- bare Cu(111) surface, C atom (bonded to 3 H and C; one of 4 alike) of intact adsorbed (di-sec-butylamino)silane, θ = 1.14 nm⁻²: r²SCAN+rVV10 carbon–hydrogen bond length 1.09 angstrom, interatomic distance between bonded C atoms 1.52 angstrom, z coordinate relative to the highest non-hydrogen atom of the slab without adsorbate 3.8 angstrom
- bare Ir(111) surface, C atom (in C5H5; bonded to H and 2 C, and to Ir of the surface; one of 5 alike) of reacted MgCp2 (split into C5H5Mg (on Ir) and C5H5 (on Ir)), θ = 0.98 nm⁻²: r²SCAN+rVV10 (remark: other products may be lower) carbon–hydrogen bond length 1.08 angstrom, shortest C-C bond distance 1.43 angstrom, maximum C–C bond length 1.49 angstrom, r(C_ads–Ir_surf) 2.19 angstrom, z coordinate relative to the highest non-hydrogen atom of the slab without adsorbate 2.2 angstrom
- hydroxylated monoclinic HfO2(-111), with 2.3 terminal OH and 2.3 bridging OH per nm², C atom (bonded to 3 H and Si) of intact adsorbed SiMeCl3, coverage 0.76 per nm²: r²SCAN+rVV10 (remark: at best metastable, as a reacted form is lower) carbon–hydrogen bond length 1.09 angstrom, carbon–silicon bond length 1.85 angstrom, z coordinate relative to the highest non-hydrogen atom of the slab without adsorbate 3.2 angstrom
- Mo(110)-(2×1)-O (θ = 1/2, 3-fold hollow sites), C atom (in C12H30HfN3; bonded to 3 H and C; one of 6 alike) of reacted Hf(NEt2)4 (split into C12H30HfN3 (on O) and C4H10N (on Mo)), θ = 0.55 nm⁻²: r²SCAN+rVV10 (remark: other products may be lower) carbon–hydrogen bond length 1.09 angstrom, interatomic distance between bonded C atoms 1.52 angstrom, z coordinate relative to the highest non-hydrogen atom of the slab without adsorbate 2.9 angstrom
- F-terminated amorphous Al2O3 (7.2 F nm⁻²), C atom (bonded to H and 2 C) of intact adsorbed hexafluoroacetylacetone (enol), θ = 0.90 nm⁻²: r²SCAN+rVV10 (remark: one small patch, and a learned potential made the glass; the surface is metastable, as it has a lower form) carbon–hydrogen bond length 1.08 angstrom, interatomic distance between bonded C atoms 1.39 angstrom, z coordinate relative to the highest non-hydrogen atom of the slab without adsorbate 1.6 angstrom
- bare Pd(111) surface, C atom (bonded to H and 2 O) of intact adsorbed HCOOH, θ = 0.95 nm⁻²: r²SCAN+rVV10 carbon–hydrogen bond length 1.10 angstrom, length of the shortest carbon–oxygen bond 1.22 angstrom, longest C–O bond length 1.30 angstrom, z coordinate relative to the highest non-hydrogen atom of the slab without adsorbate 3.1 angstrom
- bare β-Si3N4(0001), C atom (bonded to 3 H and C; one of 4 alike) of intact adsorbed Hf(NEtMe)4, coverage 0.67 per nm²: r²SCAN+rVV10 (remark: the surface is metastable, as it has a lower form; partly dissociated, with a bond stretched by over 18%) carbon–hydrogen bond length 1.09 angstrom, interatomic distance between bonded C atoms 1.52 angstrom, z coordinate relative to the highest non-hydrogen atom of the slab without adsorbate 2.7 angstrom
- silanol-terminated SiO2 (α-cristobalite, (101) face) with 4.9 single ≡Si–OH sites per nm², C atom (in C6H18Cl2GeSbSi2; bonded to 3 H and Si; one of 6 alike) of the adsorbed product of the step O-GeCl3* + Sb(SiMe3)3 → O-GeCl2(Sb(SiMe3)2)* + SiMe3Cl (earlier: GeCl4 binds at O-H and loses Cl as HCl), θ = 0.61 nm⁻²: r²SCAN+rVV10 (remark: the product may have lower forms) carbon–hydrogen bond length 1.09 angstrom, carbon–silicon bond length 1.87 angstrom, z coordinate relative to the highest non-hydrogen atom of the slab without adsorbate 3.5 angstrom
- bare zinc-blende ZnS(110), C atom (bonded to H and 2 C; one of 5 alike) of intact adsorbed aniline, θ = 0.82 nm⁻²: r²SCAN+rVV10 carbon–hydrogen bond length 1.08 angstrom, interatomic distance between bonded C atoms 1.39 angstrom, z coordinate relative to the highest non-hydrogen atom of the slab without adsorbate 3.1 angstrom
- clean TiN(100) surface, C atom (in C6H5CoO; bonded to H, 2 C and Co; one of 5 alike) of the adsorbed product of the step CoCp(CO)2 → Co(C5H5)(CO)* + CO*, θ = 0.86 nm⁻²: r²SCAN+rVV10 (remark: the product may have lower forms) carbon–hydrogen bond length 1.08 angstrom, interatomic distance between bonded C atoms 1.42 angstrom, carbon–cobalt bond length 2.12 angstrom, z coordinate relative to the highest non-hydrogen atom of the slab without adsorbate 3.5 angstrom
- ZrO2(-111) (monoclinic, hydroxylated, bridging OH at 4.5 nm⁻²), C atom (bonded to 3 H and C) of intact adsorbed BuOH, θ = 0.75 nm⁻²: r²SCAN+rVV10 (remark: a bond of the surface opens) carbon–hydrogen bond length 1.09 angstrom, interatomic distance between bonded C atoms 1.52 angstrom, z coordinate relative to the highest non-hydrogen atom of the slab without adsorbate 2.3 angstrom
- bare Al(111) surface, C atom (bonded to H, 2 C and Co; one of 2 alike) of intact adsorbed CoCp(CO)2, θ = 0.91 nm⁻²: r²SCAN+rVV10 (remark: partly dissociated, with a bond stretched by over 18%) carbon–hydrogen bond length 1.08 angstrom, shortest C-C bond distance 1.41 angstrom, maximum C–C bond length 1.45 angstrom, carbon–cobalt bond length 2.28 angstrom, z coordinate relative to the highest non-hydrogen atom of the slab without adsorbate 3.7 angstrom
- β-Ga2O3 (010) surface without adsorbates, C atom (in CH3; bonded to 3 H, and to Ga of the surface) of reacted AlMe2Cl (split into CH3AlCl (on Ga and O) and CH3 (on Ga)), θ = 0.73 nm⁻²: r²SCAN+rVV10 (remark: the surface is metastable, as it has a lower form; other products may be lower) carbon–hydrogen bond length 1.09 angstrom, r(C_ads–Ga_surf) 1.94 angstrom, z coordinate relative to the highest non-hydrogen atom of the slab without adsorbate 1.8 angstrom
- clean GaN(10-10) surface, C atom (bonded to H and 2 C, and to Ga of the surface; one of 2 alike) of intact adsorbed MgCp2, θ = 1.01 nm⁻²: r²SCAN+rVV10 (remark: partly dissociated, with a bond stretched by over 18%) carbon–hydrogen bond length 1.10 angstrom, shortest C-C bond distance 1.43 angstrom, maximum C–C bond length 1.44 angstrom, r(C_ads–Ga_surf) 2.21 angstrom, z coordinate relative to the highest non-hydrogen atom of the slab without adsorbate 1.9 angstrom
- W(110)-(2×1)-O (θ = 1/2, 3-fold hollow sites), C atom (in CH2O; bonded to H and O, and to W of the surface) of reacted HCOOH (split into CH2O (on W) and O (on W)), θ = 0.88 nm⁻²: r²SCAN+rVV10 (remark: other products may be lower) carbon–hydrogen bond length 1.09 angstrom, carbon–oxygen bond length 1.32 angstrom, r(C_ads–W_surf) 2.10 angstrom, z coordinate relative to the highest non-hydrogen atom of the slab without adsorbate 0.9 angstrom
- bare Pt(111) surface, C atom (in C2H4; bonded to 2 H and C, and to Pt of the surface; one of 2 alike) of the adsorbed product of the step Et* → CH2=CH2* + H* (earlier: Et is adsorbed alone), θ = 0.94 nm⁻²: r²SCAN+rVV10 (remark: the program warned about the relaxation's electronic state; the product may have lower forms) carbon–hydrogen bond length 1.09 angstrom, interatomic distance between bonded C atoms 1.48 angstrom, r(C_ads–Pt_surf) 2.09 angstrom, z coordinate relative to the highest non-hydrogen atom of the slab without adsorbate 2.2 angstrom
- bare Co(0001), C atom (in C6H14N; bonded to H, N and 2 C; one of 2 alike) of the adsorbed product of the step SiH3(NiPr2) → SiH3* + NiPr2*, coverage 1.19 per nm²: r²SCAN+rVV10 (remark: the product may have lower forms) carbon–hydrogen bond length 1.12 angstrom, carbon–nitrogen bond length 1.49 angstrom, interatomic distance between bonded C atoms 1.53 angstrom, z coordinate relative to the highest non-hydrogen atom of the slab without adsorbate 2.6 angstrom
- Si(111), with one F on each top Si atom, C atom (bonded to H and 2 C; one of 3 alike) of intact adsorbed pyridine, coverage 0.87 per nm²: r²SCAN+rVV10 (remark: an idealized termination) carbon–hydrogen bond length 1.08 angstrom, shortest C-C bond distance 1.38 angstrom, maximum C–C bond length 1.39 angstrom, z coordinate relative to the highest non-hydrogen atom of the slab without adsorbate 2.3 angstrom
- clean, distorted cubic TaN(100) surface, C atom (bonded to H and 2 C; C-C 1.40 to 1.46 Å) of intact adsorbed Pt(MeCp)Me3, θ = 0.65 nm⁻²: r²SCAN+rVV10 (remark: the thin slab distorts; the surface is metastable, as it has a lower form; partly dissociated, with a bond stretched by over 18%) carbon–hydrogen bond length 1.08 angstrom, z coordinate relative to the highest non-hydrogen atom of the slab without adsorbate 2.5 angstrom
- clean, symmetrically dimerized (2×1) diamond(100) surface, surface C atom (bonded to H and 3 C; 0.1 Å above the adsorbate-free surface's top heavy atom) beside reacted acetic acid (split into C2H3O2 (on C) and H (on C)), θ = 0.99 nm⁻²: r²SCAN+rVV10 (remark: other products may be lower) carbon–hydrogen bond length 1.09 angstrom, shortest C-C bond distance 1.51 angstrom, maximum C–C bond length 1.60 angstrom
- clean GaAs(110) surface, C atom (in CH3; bonded to 3 H, and to Ga of the surface) of the adsorbed product of the step AlMe3 → AlMe2* + Me*, θ = 0.74 nm⁻²: r²SCAN+rVV10 (remark: the product may have lower forms) carbon–hydrogen bond length 1.09 angstrom, r(C_ads–Ga_surf) 1.97 angstrom, z coordinate relative to the highest non-hydrogen atom of the slab without adsorbate 1.6 angstrom
- bare Ni(111), C atom (in C2H5S; bonded to 3 H and C) of reacted EtSH (split into C2H5S (on Ni) and H (on Ni)), coverage 1.20 per nm²: r²SCAN+rVV10 (remark: other products may be lower) carbon–hydrogen bond length 1.09 angstrom, interatomic distance between bonded C atoms 1.51 angstrom, z coordinate relative to the highest non-hydrogen atom of the slab without adsorbate 3.4 angstrom
- bare Ru(0001) surface, C atom (bonded to H and 2 C, and to Ru of the surface; C-C 1.44 to 1.45 Å, C-surface Ru 2.42 Å) of intact adsorbed Mo(C6H6)2, θ = 0.99 nm⁻²: r²SCAN+rVV10 (remark: partly dissociated, with a bond stretched by over 18%; at best metastable, as a reacted form is lower) carbon–hydrogen bond length 1.10 angstrom, z coordinate relative to the highest non-hydrogen atom of the slab without adsorbate 2.0 angstrom